orthorhombic ThTe3 (Cmcm)
functional: rev-vdW-DF2
net magnetization: 0.00 μ_B/atom

CaHfSiO5 (C2/c)
functional: DFT-r2SCAN
net magnetization: 0.00 μ_B/atom